## amorphous phase of Ru72Mo18N10, melted and then quenched
PBEsol results
remark: a learned potential made the glass
typical N–N nearest-neighbor distance: 2.86 Å
typical N→Mo NN distance: 2.06 Å
typical N→Ru NN distance: 1.98 Å
typical Mo–Mo nearest-neighbor distance: 2.90 Å
typical Mo→Ru NN distance: 2.54 Å
typical Ru–Ru nearest-neighbor distance: 2.53 Å

## amorphous 4:1:1 indium-gallium-zinc oxide, O atom (bonded to 3 In; to 4 In without the defect; 3.24 Å from the defect) at an O vacancy with one H 3.5 Å away (charge -1; as H on metal; the missing O was bonded to 2 In and 1 Ga; the metals nearest to the vacant site are In at 1.7 Å, In at 1.8 Å, In at 2.1 Å, In at 3.0 Å and In at 3.6 Å)
LAK on r2SCAN geometries results
remark: such values missed their lab check; a learned potential made the glass; it may ionize in a larger cell; metals trap two of the electrons, and in HSE06 such forms are almost never as stable as charge +1
¹⁷O NMR quadrupolar coupling parameter C_Q: 4.12 MHz